Simulation summary

Crystal, Space group, Theory, Result
FrAlS2O8, No. 147, DFT (r2SCAN), ab-plane hole mass 6.8 m0; m_h* (∥ c) 3.9 m0
Ga3Ba3N5, No. 15, DFT (r2SCAN), N 2p PDOS per atom integrated over occupied states 4.4; occupied N 2p band centre relative to the VBM -1.77 eV
Fe8WZr3, No. 160, DFT (r2SCAN), E_form -0.1 eV/atom
InAu6Cu, No. 38, DFT (r2SCAN), "abs. cross section per particle volume (small sphere in water, 400–700 nm) 26 μm²/μm³; abs. cross section per particle volume (small sphere in water, 700–1350 nm) 1.7 μm²/μm³"
OsOCl3, No. 136, r²SCAN+rVV10, absolute value of the spin moment μ_S at the Os site (SOC included) 0.72 μ_B
MnAcAsO6, No. 149, r²SCAN+U, mean atomic volume 13 Å^3/atom
Ba3In2Sb4, C2/c, r²SCAN+rVV10, mean net atomic charge of Ba from Bader analysis 1.33 e; mean net atomic charge of In from Bader analysis 0.44 e; mean net atomic charge of Sb from Bader analysis -1.22 e
Au4AgBa, No. 216, DFT (r2SCAN), lightness in the CIE L*a*b* color space 77; a* coordinate in CIELAB color space 11; b* (CIELAB color) 3; CIELAB chroma C* 11
C6H12CuN4OS2, No. 9, r²SCAN+rVV10, E_form -0.2 eV/atom
MnY3O6, No. 36, r²SCAN+U shifted to the HSE06 gap, direct-transition absorption onset at α = 1 × 10⁴ cm⁻¹ 2.95 eV; computed blueshift of the absorption onset from the bandgap 0.06 eV; direct-transition absorption onset at α = 10 × 10⁴ cm⁻¹ 3.93 eV; optical absorption coefficient for vertical transitions at a wavelength of 589 nm 0.00 per μm; ideal PCE at 0.5 μm absorber thickness (direct transitions only) 3.7 %
Rb3MnGe2Br9, P-3m1, hybrid DFT (HSE06), "computed smallest direct band-gap energy E_g,dir 2.55 eV"
Ti4CBi2, No. 139, DFT (r2SCAN), nearest-neighbour Ti–C distance 2.07 Å; nearest-neighbour Ti–Bi distance 2.99 Å
Ag6Ba5, No. 65, DFT (r2SCAN), worst-axis ρ_0λ 46.6 ×10⁻¹⁶ Ω m²
VNi3Cs2F12, No. 166, r²SCAN+U, magnetic moment at the V site 0.81 μ_B
CuAu2Zn, I4/mmm, DFT (r2SCAN), reflectance at 450 nm 44 %; reflectance at 550 nm 79 %; reflectance at 633 nm 94 %; reflectance at 650 nm 95 %
Bi2InBa2, No. 127, r²SCAN+rVV10, elastic modulus c11 43.1 GPa; elastic modulus c12 26.3 GPa; elastic modulus c13 22.0 GPa; elastic modulus c33 62.7 GPa; elastic modulus c44 22.9 GPa; elastic modulus c66 9.4 GPa
InVSc2C, No. 123, DFT (r2SCAN), Sc 3d PDOS per atom integrated over occupied states 1.8; mean energy of the filled scandium 3d states measured from the Fermi level -2.22 eV; V 3d PDOS per atom integrated over occupied states 3.7; mean energy of the filled vanadium 3d states measured from the Fermi level -1.86 eV; In 5s PDOS per atom integrated over occupied states 1.2; mean energy of the filled indium 5s states measured from the Fermi level -6.10 eV
SnInPt2, No. 187, DFT (r2SCAN), elastic modulus c11 169 GPa; elastic modulus c12 134 GPa; elastic modulus c13 91.3 GPa; elastic modulus c33 293 GPa; elastic modulus c44 64.5 GPa
Pd8TeSe2, No. 12, DFT (r2SCAN), E_form -0.2 eV/atom
Np2LiRb3Se6, No. 12, hybrid DFT (HSE06), "computed smallest direct band-gap energy E_g,dir 2.30 eV"
SrTi4N6, Cmcm, hybrid DFT (HSE06), computed electronic band gap 1.2 eV
AlY4Si4, No. 12, DFT (r2SCAN), real part of the dielectric function at 633 nm 7.2; absorptive part ε_2 of the complex permittivity for 633 nm light 18
ZnAgBa4, No. 123, r²SCAN+rVV10, E_form -0.1 eV/atom
C16H20CoN14S2, No. 2, r²SCAN+rVV10, μ_0M_s 0.065 T